Simulation summary

compound & system & method & result \\
\hline
gas-phase reaction MoH2Cp2 + Si(NH2)(OSiH3)3 → MoH(NHSi(OSiH3)3)Cp2 + H2 & second reactant: a molecular model of an amino group on oxide; surface modeled: silicon oxynitride & ωB97M-V//ωB97X-D3(BJ) & Eckart tunneling factor at the highest transition state (100 °C) 2.6; Eckart tunneling factor at the highest transition state (200 °C) 1.7; Eckart tunneling factor at the highest transition state (300 °C) 1.4; Eckart tunneling factor at the highest transition state (400 °C) 1.3 \\
gas-phase reaction (CH3C5H4)Rh(C6H8) + CH$_{3}$OH → Rh(CH$_{3}$O)(C6H8) + CH3C5H5 & MeCpH: 1-methylcyclopentadiene, chd: 1,3-cyclohexadiene & ωB97M-V//ωB97X-D3(BJ) & Eckart tunneling factor at the highest transition state (100 °C) 1; Eckart tunneling factor at the highest transition state (200 °C) 1; Eckart tunneling factor at the highest transition state (300 °C) 1; Eckart tunneling factor at the highest transition state (400 °C) 1 \\
gas-phase protolysis of the aluminum complex Al(CH$_{3}$CH(CH$_{3}$)O)(CH$_{3}$)I by HI to give Al(CH$_{3}$CH(CH$_{3}$)O)I2 + CH$_{4}$ & - & ωB97M-V//ωB97X-D3(BJ) & Eckart tunneling factor at the highest transition state (100 °C) 1.5; Eckart tunneling factor at the highest transition state (200 °C) 1.3; Eckart tunneling factor at the highest transition state (300 °C) 1.2; Eckart tunneling factor at the highest transition state (400 °C) 1.1 \\
gas-phase protolysis Ru(dmpd)2 + N2H4 → Ru(NH2NH)(dmpd) + Hdmpd & Hdmpd: 2,4-dimethyl-1,3-pentadiene, dmpd: 2,4-dimethylpentadienyl & ωB97M-V//ωB97X-D3(BJ) & Eckart tunneling factor at the highest transition state (100 °C) 1; Eckart tunneling factor at the highest transition state (200 °C) 1; Eckart tunneling factor at the highest transition state (300 °C) 1; Eckart tunneling factor at the highest transition state (400 °C) 1 \\
homogeneous gas-phase protolytic reaction between PtF$_{5}$I and HI producing PtF$_{4}$I$_{2}$ and HF & - & ωB97M-V//ωB97X-D3(BJ) & Eckart tunneling factor at the highest transition state (100 °C) 1; Eckart tunneling factor at the highest transition state (200 °C) 1; Eckart tunneling factor at the highest transition state (300 °C) 1; Eckart tunneling factor at the highest transition state (400 °C) 1 \\
homogeneous gas-phase protolytic reaction between SiH$_{3}$N(CH$_{3}$)$_{2}$ and H$_{2}$O$_{2}$ producing SiH$_{3}$OOH and HN(CH$_{3}$)$_{2}$ & - & ωB97M-V//ωB97X-D3(BJ) & Eckart tunneling factor at the highest transition state (100 °C) 1.9; Eckart tunneling factor at the highest transition state (200 °C) 1.5; Eckart tunneling factor at the highest transition state (300 °C) 1.3; Eckart tunneling factor at the highest transition state (400 °C) 1.2 \\
metathesis reaction RuCl4 + AlI3 → RuCl3I + AlClI2 in the gas phase & - & ωB97M-V//ωB97X-D3(BJ) & Eckart tunneling factor at the highest transition state (100 °C) 1; Eckart tunneling factor at the highest transition state (200 °C) 1; Eckart tunneling factor at the highest transition state (300 °C) 1; Eckart tunneling factor at the highest transition state (400 °C) 1 \\
the gas-phase insertion SiH(N(CH3)2)3 + GeH2 → CH3N(CH3)Si(GeH3)(N(CH3)2)N(CH3)CH3 & - & ωB97M-V//ωB97X-D3(BJ) & Eckart tunneling factor at the highest transition state (100 °C) 1; Eckart tunneling factor at the highest transition state (200 °C) 1; Eckart tunneling factor at the highest transition state (300 °C) 1; Eckart tunneling factor at the highest transition state (400 °C) 1 \\
the gas-phase abstraction Al(CH3CH(CH3)O)(CH3)2 + CF3 → Al(CH3C(CH3)O)(CH3)2 + CHF3 & - & ωB97M-V//ωB97X-D3(BJ) & Eckart tunneling factor at the highest transition state (100 °C) 1; Eckart tunneling factor at the highest transition state (200 °C) 0.99; Eckart tunneling factor at the highest transition state (300 °C) 0.99; Eckart tunneling factor at the highest transition state (400 °C) 0.98 \\
the gas-phase ligand exchange GeH4 + AlI3 → GeH3I + AlHI2 & - & ωB97M-V//ωB97X-D3(BJ) & Eckart tunneling factor at the highest transition state (100 °C) 1; Eckart tunneling factor at the highest transition state (200 °C) 1; Eckart tunneling factor at the highest transition state (300 °C) 1; Eckart tunneling factor at the highest transition state (400 °C) 1 \\
the gas-phase protolysis WOCl4 + PH3 → WO(PH2)Cl3 + HCl & - & ωB97M-V//ωB97X-D3(BJ) & Eckart tunneling factor at the highest transition state (100 °C) 1.7; Eckart tunneling factor at the highest transition state (200 °C) 1.4; Eckart tunneling factor at the highest transition state (300 °C) 1.3; Eckart tunneling factor at the highest transition state (400 °C) 1.2 \\
PtCl2(CO)2 + SiHCl3 → PtH(SiCl3)Cl2(CO)2 (gas phase, oxidative addition) & - & ωB97M-V//ωB97X-D3(BJ) & Eckart tunneling factor at the highest transition state (100 °C) 1; Eckart tunneling factor at the highest transition state (200 °C) 1; Eckart tunneling factor at the highest transition state (300 °C) 1; Eckart tunneling factor at the highest transition state (400 °C) 1 \\
the gas-phase ligand exchange Ni(acac)2 + SiH2I2 → Ni(acac)I + SiH2IOC(CH3)(CHC(CH3)(O)) & acac: acetylacetonate & ωB97M-V//ωB97X-D3(BJ) & Eckart tunneling factor at the highest transition state (100 °C) 1; Eckart tunneling factor at the highest transition state (200 °C) 1; Eckart tunneling factor at the highest transition state (300 °C) 1; Eckart tunneling factor at the highest transition state (400 °C) 1 \\
gas-phase oxidative-addition pathway from Ru(CH$_{2}$CHCHCH$_{2}$)(CO)$_{2}$ + CH$_{4}$ to RuH(CH$_{2}$CHCHCH$_{2}$)(CH$_{3}$)(CO)$_{2}$ & - & ωB97M-V//ωB97X-D3(BJ) & Eckart tunneling factor at the highest transition state (100 °C) 1.5; Eckart tunneling factor at the highest transition state (200 °C) 1.3; Eckart tunneling factor at the highest transition state (300 °C) 1.2; Eckart tunneling factor at the highest transition state (400 °C) 1.1 \\
bimolecular gas-phase exchange AlH$_{2}$Cl + SiH$_{4}$ → AlH$_{3}$ + SiH$_{3}$Cl & - & ωB97M-V//ωB97X-D3(BJ) & Eckart tunneling factor at the highest transition state (100 °C) 1; Eckart tunneling factor at the highest transition state (200 °C) 1; Eckart tunneling factor at the highest transition state (300 °C) 1; Eckart tunneling factor at the highest transition state (400 °C) 1 \\
bimolecular gas-phase exchange TaH(CH$_{3}$)$_{2}$Cl$_{2}$ + SiH$_{4}$ → TaH$_{2}$(CH$_{3}$)Cl$_{2}$ + SiH$_{3}$CH$_{3}$ & - & ωB97M-V//ωB97X-D3(BJ) & Eckart tunneling factor at the highest transition state (100 °C) 1.1; Eckart tunneling factor at the highest transition state (200 °C) 1; Eckart tunneling factor at the highest transition state (300 °C) 1; Eckart tunneling factor at the highest transition state (400 °C) 1 \\
bimolecular gas-phase exchange SiF$_{4}$ + GeH$_{4}$ → SiHF$_{3}$ + GeH$_{3}$F & - & ωB97M-V//ωB97X-D3(BJ) & Eckart tunneling factor at the highest transition state (100 °C) 1.1; Eckart tunneling factor at the highest transition state (200 °C) 1; Eckart tunneling factor at the highest transition state (300 °C) 1; Eckart tunneling factor at the highest transition state (400 °C) 1 \\
gas-phase abstraction Ru(CH3)Cp(CO)2 + NH2 → Ru(CH2)Cp(CO)2 + NH3 & - & ωB97M-V//ωB97X-D3(BJ) & Eckart tunneling factor at the highest transition state (100 °C) 4.9; Eckart tunneling factor at the highest transition state (200 °C) 2.8; Eckart tunneling factor at the highest transition state (300 °C) 2; Eckart tunneling factor at the highest transition state (400 °C) 1.7 \\
bimolecular gas-phase exchange In(C$_{2}$H$_{5}$)F$_{2}$ + Zn(C$_{2}$H$_{5}$)$_{2}$ → In(C$_{2}$H$_{5}$)$_{2}$F + Zn(C$_{2}$H$_{5}$)F & - & ωB97M-V//ωB97X-D3(BJ) & Eckart tunneling factor at the highest transition state (100 °C) 1; Eckart tunneling factor at the highest transition state (200 °C) 1; Eckart tunneling factor at the highest transition state (300 °C) 1; Eckart tunneling factor at the highest transition state (400 °C) 1 \\
gas-phase oxidative addition Rh(EtCp) + CH4 → RhH(EtCp)(CH3) & - & ωB97M-V//ωB97X-D3(BJ) & Eckart tunneling factor at the highest transition state (100 °C, singlet path) 1.3; Eckart tunneling factor at the highest transition state (200 °C, singlet path) 1.2; Eckart tunneling factor at the highest transition state (300 °C, singlet path) 1.1; Eckart tunneling factor at the highest transition state (400 °C, singlet path) 1.1 \\
gas-phase oxidative-addition pathway from RhCl(CO)$_{2}$ + PH$_{3}$ to RhH(PH$_{2}$)Cl(CO)$_{2}$ & - & ωB97M-V//ωB97X-D3(BJ) & Eckart tunneling factor at the highest transition state (100 °C) 1; Eckart tunneling factor at the highest transition state (200 °C) 1; Eckart tunneling factor at the highest transition state (300 °C) 1; Eckart tunneling factor at the highest transition state (400 °C) 1 \\
homogeneous gas-phase protolytic reaction between WHF$_{5}$ and H$_{2}$ producing WH$_{2}$F$_{4}$ and HF & - & ωB97M-V//ωB97X-D3(BJ) & Eckart tunneling factor at the highest transition state (100 °C) 2; Eckart tunneling factor at the highest transition state (200 °C) 1.5; Eckart tunneling factor at the highest transition state (300 °C) 1.3; Eckart tunneling factor at the highest transition state (400 °C) 1.2 \\
the gas-phase protolysis Rh(CH2CHCH2)(CO)2 + PH3 → Rh(PH2)(CO)2 + CH3CHCH2 & - & ωB97M-V//ωB97X-D3(BJ) & Eckart tunneling factor at the highest transition state (100 °C) 1.5; Eckart tunneling factor at the highest transition state (200 °C) 1.3; Eckart tunneling factor at the highest transition state (300 °C) 1.2; Eckart tunneling factor at the highest transition state (400 °C) 1.1 \\
gas-phase oxidative addition Cu(hfac) + CH3OH → CuH(CH3O)(hfac) & hfac: hexafluoroacetylacetonate & ωB97M-V//ωB97X-D3(BJ) & Eckart tunneling factor at the highest transition state (100 °C) 1; Eckart tunneling factor at the highest transition state (200 °C) 1; Eckart tunneling factor at the highest transition state (300 °C) 1; Eckart tunneling factor at the highest transition state (400 °C) 1 \\
gas-phase ligand exchange Sb(N(CH$_{3}$)$_{2}$)3 + BH$_{3}$ → SbH(N(CH$_{3}$)$_{2}$)2 + BH$_{2}$N(CH$_{3}$)$_{2}$ & - & ωB97M-V//ωB97X-D3(BJ) & Eckart tunneling factor at the highest transition state (100 °C) 1; Eckart tunneling factor at the highest transition state (200 °C) 1; Eckart tunneling factor at the highest transition state (300 °C) 1; Eckart tunneling factor at the highest transition state (400 °C) 1 \\
gas-phase metathesis SiH$_{2}$(CH$_{3}$)(N(CH$_{3}$)$_{2}$) + Al(CH$_{3}$)$_{3}$ → SiH(CH$_{3}$)$_{2}$(N(CH$_{3}$)$_{2}$) + AlH(CH$_{3}$)$_{2}$ & - & ωB97M-V//ωB97X-D3(BJ) & Eckart tunneling factor at the highest transition state (100 °C) 1; Eckart tunneling factor at the highest transition state (200 °C) 1; Eckart tunneling factor at the highest transition state (300 °C) 1; Eckart tunneling factor at the highest transition state (400 °C) 1 \\
gas-phase reaction Ru(dmbd)(CO)2 + Si(CH3)(OSiH3)3 → Ru(Si(OSiH3)3)(dmbd)(CH3)(CO)2 & second reactant: a molecular model of a methyl; surface modeled: a low-k organosilicate; dmbd: 2,3-dimethylbutadiene & ωB97M-V//ωB97X-D3(BJ) & Eckart tunneling factor at the highest transition state (100 °C) 1; Eckart tunneling factor at the highest transition state (200 °C) 1; Eckart tunneling factor at the highest transition state (300 °C) 1; Eckart tunneling factor at the highest transition state (400 °C) 1 \\
the gas-phase protolysis Ir(acac)3 + HI → Ir(acac)2I + Hacac & Hacac: acetylacetone (enol), acac: acetylacetonate & ωB97M-V//ωB97X-D3(BJ) & Eckart tunneling factor at the highest transition state (100 °C) 1; Eckart tunneling factor at the highest transition state (200 °C) 1; Eckart tunneling factor at the highest transition state (300 °C) 1; Eckart tunneling factor at the highest transition state (400 °C) 1 \\
gas-phase abstraction Rh(EtCp)(CO)2 + Br → Rh(cyclo[C(CHCH3)CHCHCHCH])(CO)2 + HBr & - & ωB97M-V//ωB97X-D3(BJ) & Eckart tunneling factor at the highest transition state (100 °C) 1; Eckart tunneling factor at the highest transition state (200 °C) 1; Eckart tunneling factor at the highest transition state (300 °C) 1; Eckart tunneling factor at the highest transition state (400 °C) 1 \\
the gas-phase oxidative addition MoCl4 + Cl2 → MoCl6 & - & ωB97M-V//ωB97X-D3(BJ) & Eckart tunneling factor at the highest transition state (100 °C, triplet path) 1.5; Eckart tunneling factor at the highest transition state (200 °C, triplet path) 1.3; Eckart tunneling factor at the highest transition state (300 °C, triplet path) 1.2; Eckart tunneling factor at the highest transition state (400 °C, triplet path) 1.1 \\
bimolecular gas-phase exchange Ti(CH$_{3}$)Cl$_{3}$ + Al(C$_{2}$H$_{5}$)$_{3}$ → Ti(C$_{2}$H$_{5}$)Cl$_{3}$ + Al(C$_{2}$H$_{5}$)$_{2}$(CH$_{3}$) & - & ωB97M-V//ωB97X-D3(BJ) & Eckart tunneling factor at the highest transition state (100 °C) 1; Eckart tunneling factor at the highest transition state (200 °C) 1; Eckart tunneling factor at the highest transition state (300 °C) 1; Eckart tunneling factor at the highest transition state (400 °C) 1 \\
gas-phase abstraction Mo(PhEt)2 + CH3 → Mo(cyclo[C(CHCH3)CHCHCHCHCH])(PhEt) + CH4 & PhEt: ethylbenzene & ωB97M-V//ωB97X-D3(BJ) & Eckart tunneling factor at the highest transition state (100 °C) 10; Eckart tunneling factor at the highest transition state (200 °C) 3.8; Eckart tunneling factor at the highest transition state (300 °C) 2.4; Eckart tunneling factor at the highest transition state (400 °C) 1.9 \\